First-principles data

Q: What does optB88-vdW give for orthorhombic Ge₃La₂Pd₂Si [Amm2, orthorhombic] (remark: doubtful: it includes the strain energy of another functional's geometry)?
A: The mixing enthalpy with respect to Cmcm LaPdGe₂ and Cmcm LaPdSi₂ is 12.36 meV/atom.

Q: What does rev-vdW-DF2 give for orthorhombic GeLa₂Pd₂Si₃ [Amm2, orthorhombic] (remark: doubtful: it includes the strain energy of another functional's geometry)?
A: The mixing enthalpy with respect to Cmcm LaPdGe₂ and Cmcm LaPdSi₂ is -5.596 meV/atom.